Computed values

Compound & Space group & System & Theory & Remark & Result \\
\hline
FeGe$_{2}$ & I4/mcm & $\mathrm{Rh_{Fe}}$ defect, 1 of 8 replaced & DFT-r2SCAN & - & DOS within ~0.4 eV of E$_{F}$ 0.426 states/eV per atom; spin polarisation near the Fermi level -17.82 %; total magnetic moment per cell 10.29 Bohr magnetons; largest single-site spin moment (m$_{max}$) 1.891 Bohr magnetons \\
CaIr4Zn8 & I4/mmm & neutral Zn vacancy (next to 1 Ca, 4 Ir and 5 Zn), 26-atom cell & DFT-r2SCAN & - & DOS within ~0.4 eV of E$_{F}$ 0.384 states/eV per atom \\
Ge5Si4C & Imm2 & neutral Si vacancy (site 2 of 4), 50-atom cell & DFT-PBEsol & - & DOS within ~0.4 eV of E$_{F}$ 0.135 states/eV per atom \\
MnSn$_{2}$ & I4/mcm & $\mathrm{Ru_{Mn}}$ defect, 25% Ru-doped & DFT (LDA) & - & DOS within ~0.4 eV of E$_{F}$ 0.585 states/eV per atom; spin polarisation near the Fermi level -23.31 %; total magnetic moment per cell 6.87 Bohr magnetons; largest single-site spin moment (m$_{max}$) 2.885 Bohr magnetons \\
AsAu$_{5}$Ba$_{2}$Sb$_{2}$ & P-4m2 & - & DFT-r2SCAN & doubtful & DOS within ~0.4 eV of E$_{F}$ 0.279 states/eV per atom \\
Ba2SnSiGe2 & Pc & - & DFT-HSE06 & - & DOS within ~0.4 eV of E$_{F}$ 0.105 states/eV per atom \\
AlAuTi & I4mm & $\mathrm{In_{Al}}$ defect, 1 of 9 replaced & DFT-HSE06 & - & DOS within ~0.4 eV of E$_{F}$ 0.398 states/eV per atom \\
HfPTe & C2/m & neutral Te vacancy, 30-atom cell & r2SCAN+SOC & - & DOS within ~0.4 eV of E$_{F}$ 0.182 states/eV per atom \\
Ni$_{5}$Sb$_{2}$ & P-1 & $\mathrm{Sn_{Sb}}$ defect (10-fold site), 1 of 8 replaced & r2SCAN+rVV10+SOC & - & DOS within ~0.4 eV of E$_{F}$ 0.723 states/eV per atom \\
Cu$_{3}$Zr & C2/m & neutral $\mathrm{B_{i}}$ defect, periodic cell with 36 atoms & r2SCAN+D3(BJ)-ATM & - & DOS within ~0.4 eV of E$_{F}$ 0.749 states/eV per atom \\
CaCo$_{4}$P$_{2}$ & P4$_{2}$/mnm & - & DFT-HSE06 & - & DOS within ~0.4 eV of E$_{F}$ 0.431 states/eV per atom \\
Ni3Au4 & I4/mmm & neutral H interstitial, 35-atom cell & r2SCAN+rVV10 & - & DOS within ~0.4 eV of E$_{F}$ 0.760 states/eV per atom; spin polarisation near the Fermi level -49.79 %; total magnetic moment per cell 8.24 Bohr magnetons; largest single-site spin moment (m$_{max}$) 0.763 Bohr magnetons \\
Al$_{4}$Ca$_{2}$PdPt$_{3}$ & P-4m2 & $\mathrm{Ag_{Pt}}$ defect (4-fold site), 1 of 12 replaced & DFT-PBEsol & - & DOS within ~0.4 eV of E$_{F}$ 0.508 states/eV per atom \\
Ca11LaAg8Ga4 & I4/mmm & - & TM & - & DOS within ~0.4 eV of E$_{F}$ 0.669 states/eV per atom \\
TiCu5 & F-43m & - & DFT-r2SCAN & - & DOS within ~0.4 eV of E$_{F}$ 0.563 states/eV per atom \\
La6Sn2NO & Fm-3m & F substituting for O, 1 in 4 & DFT (LDA) & - & DOS within ~0.4 eV of E$_{F}$ 0.749 states/eV per atom \\